DFT results

PBEsol predicts that NbVN2 (Imm2) has a lattice constant a of 2.844 Å, a lattice constant b of 5.488 Å, a lattice constant c of 4.902 Å, a density of 7.459 g/cm³ and a mean distance to the nearest neighbour of 2.115 Å.
PBEsol gives Pb4MnS2Te3 (#12) (under biaxial strain of +2% in the (001) plane) a lattice constant a of 13.75 Å, a lattice constant b of 6.264 Å, a lattice constant c of 9.547 Å, a density of 7.589 g/cm³, a mean distance to the nearest neighbour of 2.796 Å and a shortest distance from Mn to its first shell of neighbours of 2.558 Å.
Measurements on unstrained CuS (covellite, P63/mmc) find a density of 4.8 g/cm³. PBE gives CuS (#131) (uniaxially strained by +0.5% along [110]) a lattice constant a of 3.502 Å, a lattice constant c of 5.997 Å, a density of 4.318 g/cm³, a mean distance to the nearest neighbour of 2.305 Å, a shortest distance from Cu to its first shell of neighbours of 2.305 Å and a longest distance from Cu to its first shell of neighbours of 2.305 Å.
PBEsol gives ordered Sc0.5Ga0.5N (#166) (under biaxial strain of -0.5% in the (0001) plane) a lattice constant a of 3.090 Å, a lattice constant c of 14.79 Å, a density of 5.815 g/cm³, a mean distance to the nearest neighbour of 2.155 Å, a shortest distance from Sc to its first shell of neighbours of 2.195 Å and a longest distance from Sc to its first shell of neighbours of 2.195 Å.